Computed values

formula  case  method  remark  minimum energy thermochemically required for the reaction at 0 K [eV]
the gas-phase dissociative electron attachment e⁻ + TeH(NEt2) → TeH + NEt2⁻  -  r²SCAN-D4//ωB97X-D3(BJ)  not checked against measurements  0.80
gas-phase dissociative ionization e⁻ + ScEt2(OH) → ScEt(OH)⁺ + C2H5 + 2 e⁻  -  B2GP-PLYP-D3(BJ)//ωB97X-D3(BJ)  not checked against measurements  8.43
dissociative electron ionisation of isolated Ni(O2CH)2 (products: Ni(O2CH), rearranged O2CH⁺, 2 e⁻)  -  CCSD(T)//ωB97X-D3(BJ)  not checked against measurements; a ground state's spin is unsure  11.77
gas-phase dissociative electron attachment e⁻ + P(NEt2)2(OH) → P(NEt2)2 + OH⁻  -  r²SCAN-D4//ωB97X-D3(BJ)  not checked against measurements  2.31
gas-phase dissociative electron attachment e⁻ + Pt(MeCp)HMe2 → Pt(MeCp)HMe⁻ + CH3  -  PBE0-D3(BJ)//ωB97X-D3(BJ)  not checked against measurements  0.79
gas-phase ion-pair formation e⁻ + YPhCl2 → YPhCl⁺ + Cl⁻ + e⁻  -  CCSD(T)//ωB97X-D3(BJ)  not checked against measurements  7.69
gas-phase dissociative ionization e⁻ + ScH(NEtMe)2 → ScH(NEtMe) + NEtMe⁺ (rearranged) + 2 e⁻  -  B2GP-PLYP-D3(BJ)//ωB97X-D3(BJ)  not checked against measurements  9.09
gas-phase dissociative electron attachment e⁻ + GaMe3(py) → GaMe2(py) + CH3⁻  py: pyridine  B2GP-PLYP-D3(BJ)//ωB97X-D3(BJ)  not checked against measurements  3.17
gas-phase dissociative ionization e⁻ + MoCl(NCMe)2 → MoCl(NCMe) + MeCN⁺ + 2 e⁻  NCMe: acetonitrile  CCSD(T)//ωB97X-D3(BJ)  not checked against measurements; some of this molecule's thresholds have a large triples correction; a ground state's spin is unsure  14.10
gas-phase ion-pair formation e⁻ + PtHMe(cod) → PtHMe⁻ + cod⁺ + e⁻  cod: 1,5-cyclooctadiene  ωB97M-V//ωB97X-D3(BJ)  not checked against measurements  10.20
gas-phase dissociative electron attachment e⁻ + MnCp(CO)(PF3) → Mn(CO)(PF3)⁻ + Cp  -  PBE0-D3(BJ)//ωB97X-D3(BJ)  not checked against measurements; the double hybrid and the other functionals disagree; a ground state's spin is unsure  2.37
gas-phase dissociative ionization e⁻ + LaH(NEtMe)2 → LaH(NEtMe) + NEtMe⁺ (rearranged) + 2 e⁻  -  PBE0-D3(BJ)//ωB97X-D3(BJ)  not checked against measurements  8.68
gas-phase e⁻ + Ru(CO)4(C5H5N) → Ru(CO)4 + [C5H5N]⁺ + 2 e⁻  py: pyridine  B2GP-PLYP-D3(BJ)//ωB97X-D3(BJ)  not checked against measurements  10.30
gas-phase ion-pair formation e⁻ + WHEt5 → WHEt4⁺ (rearranged) + C2H5⁻ + e⁻  -  ωB97M-V//ωB97X-D3(BJ)  not checked against measurements; a ground state's spin is unsure  8.00
gas-phase dissociative ionization e⁻ + CoCl2(thf) → CoCl2⁺ + THF + 2 e⁻  thf: tetrahydrofuran  ωB97M-V//ωB97X-D3(BJ)  not checked against measurements  11.83
gas-phase dissociative ionization e⁻ + BMe2(acac) → BMe(acac) + CH3⁺ + 2 e⁻  acac: acetylacetonato  ωB97M-V//ωB97X-D3(BJ)  not checked against measurements  12.04
the gas-phase dissociative ionization e⁻ + WHEt5 → WEt5 + H⁺ + 2 e⁻  -  B2GP-PLYP-D3(BJ)//ωB97X-D3(BJ)  not checked against measurements  15.68
gas-phase ion-pair formation e⁻ + Pt(NH2)(acac) → Pt(acac)⁺ + NH2⁻ + e⁻  acac: acetylacetonato  B2GP-PLYP-D3(BJ)//ωB97X-D3(BJ)  not checked against measurements  10.01
gas-phase dissociative electron attachment e⁻ + InMe2(iBu) → InMe2 + iBu⁻  -  CCSD(T)//ωB97X-D3(BJ)  not checked against measurements  2.54
gas-phase ion-pair formation e⁻ + Fe(CO)4(NMe3) → Fe(CO)4⁻ + NMe3⁺ + e⁻  -  B2GP-PLYP-D3(BJ)//ωB97X-D3(BJ)  not checked against measurements; the double hybrid and the other functionals disagree; spin-contaminated  8.13
gas-phase dissociative electron attachment e⁻ + Cr(CO)5(NCMe) → Cr(CO)4(NCMe)⁻ (rearranged) + CO  NCMe: acetonitrile  PBE0-D3(BJ)//ωB97X-D3(BJ)  not checked against measurements; the double hybrid and the other functionals disagree  0.25
gas-phase dissociative ionization e⁻ + La(NH2)(OEt)2 → La(OEt)2 + NH2⁺ + 2 e⁻  -  r²SCAN-D4//ωB97X-D3(BJ)  not checked against measurements  14.71
gas-phase dissociative electron attachment e⁻ + LaH(iPr)2 → La(iPr)2 + H⁻  -  PBE0-D3(BJ)//ωB97X-D3(BJ)  not checked against measurements  2.28
gas-phase dissociative ionization e⁻ + W(CO)4(thf) → W(CO)3(thf) + CO⁺ + 2 e⁻  thf: tetrahydrofuran  B2GP-PLYP-D3(BJ)//ωB97X-D3(BJ)  not checked against measurements  15.97